r2SCAN meta-GGA predicts that Hf2NbSn [P4/mmm] has a bare conduction-electron plasma energy Ep of 3.95 eV, a lowest plasmon energy of 18.12 eV, a total solar absorptance of an opaque surface of 46 %, a T_lum (film thickness 10 nm) of 24 %, a width of the hyperbolic region of 0.00 eV and an average interband ε₂ between 800 and 2500 nm of 31.

r2SCAN meta-GGA gives Sc4SnN2S [P-6m2] a bare conduction-electron plasma energy Ep of 3.46 eV, a minimum principal-axis bare plasma energy ħω_p,min of 1.04 eV, a lowest plasmon energy of 14.56 eV, a total solar absorptance of an opaque surface of 50 %, a T_lum (film thickness 10 nm) of 39 % and a width of the hyperbolic region of 0.00 eV.

r2SCAN meta-GGA predicts that ordered Sr1.5Ca1.5Zn2 [Amm2] has a bare conduction-electron plasma energy Ep of 3.23 eV, a minimum principal-axis bare plasma energy ħω_p,min of 3.06 eV, a lowest plasmon energy of 3.25 eV, a width of the transparent region above the plasmon frequency of 0.00 eV, a plasmonic quality factor −ε1/ε2 at 633 nm of 1.6 and a total solar absorptance of an opaque surface of 26 %.

r2SCAN meta-GGA gives ZrRh4Zn2Al [P4/mmm] a bare conduction-electron plasma energy Ep of 4.04 eV, a minimum principal-axis bare plasma energy ħω_p,min of 3.94 eV, a lowest plasmon energy of 16.95 eV, a total solar absorptance of an opaque surface of 47 %, a T_lum (film thickness 10 nm) of 21 % and a width of the hyperbolic region of 0.00 eV.

r2SCAN meta-GGA predicts that Zr2Rh5GaB2 [P4/mbm] has a bare conduction-electron plasma energy Ep of 3.98 eV, a minimum principal-axis bare plasma energy ħω_p,min of 1.90 eV, a lowest plasmon energy of 13.83 eV, a total solar absorptance of an opaque surface of 46 %, a T_lum (film thickness 10 nm) of 23 % and a width of the hyperbolic region of 0.00 eV.

r2SCAN meta-GGA gives Zr3IrPd [Cmcm] a bare conduction-electron plasma energy Ep of 2.98 eV, a minimum principal-axis bare plasma energy ħω_p,min of 2.80 eV, a lowest plasmon energy of 12.28 eV, a plasmonic quality factor −ε1/ε2 at 633 nm of 0.36, a total solar absorptance of an opaque surface of 39 % and a T_lum (film thickness 10 nm) of 25 %.

r2SCAN meta-GGA predicts that Sc2RhGa3 [Fmmm] has a bare conduction-electron plasma energy Ep of 4.04 eV, a minimum principal-axis bare plasma energy ħω_p,min of 3.30 eV, a lowest plasmon energy of 13.98 eV, a plasmonic quality factor −ε1/ε2 at 633 nm of 0.01, a total solar absorptance of an opaque surface of 43 % and a T_lum (film thickness 10 nm) of 25 %.

r2SCAN meta-GGA gives HoCuGe [P6_3mc] a bare conduction-electron plasma energy Ep of 2.09 eV, a minimum principal-axis bare plasma energy ħω_p,min of 1.34 eV, a lowest plasmon energy of 15.16 eV, a total solar absorptance of an opaque surface of 47 %, a T_lum (film thickness 10 nm) of 19 % and a width of the hyperbolic region of 0.00 eV.

r2SCAN meta-GGA predicts that ordered Ta0.5Nb0.5W7 [Cmmm] has a bare conduction-electron plasma energy Ep of 6.79 eV, a minimum principal-axis bare plasma energy ħω_p,min of 6.72 eV, a plasmonic quality factor −ε1/ε2 at 633 nm of 0.04, a total solar absorptance of an opaque surface of 38 %, a T_lum (film thickness 10 nm) of 19 % and a width of the hyperbolic region of 0.00 eV.

r2SCAN meta-GGA gives Ta6Ru5Pd [Immm] a bare conduction-electron plasma energy Ep of 4.57 eV, a minimum principal-axis bare plasma energy ħω_p,min of 4.48 eV, a lowest plasmon energy of 16.25 eV, a total solar absorptance of an opaque surface of 39 %, a T_lum (film thickness 10 nm) of 17 % and a width of the hyperbolic region of 0.00 eV.

r2SCAN meta-GGA gives Hf6IrBi2 [P-62m] a bare conduction-electron plasma energy Ep of 3.47 eV, a minimum principal-axis bare plasma energy ħω_p,min of 1.86 eV, a lowest plasmon energy of 17.88 eV, a total solar absorptance of an opaque surface of 45 %, a T_lum (film thickness 10 nm) of 21 % and a width of the hyperbolic region of 0.00 eV.

r2SCAN meta-GGA predicts that ScNi9Al2 [P4/mmm] has a bare conduction-electron plasma energy Ep of 3.30 eV, a minimum principal-axis bare plasma energy ħω_p,min of 2.81 eV, a lowest plasmon energy of 15.98 eV, a plasmonic quality factor −ε1/ε2 at 633 nm of 0.31, a total solar absorptance of an opaque surface of 37 % and a T_lum (film thickness 10 nm) of 19 %.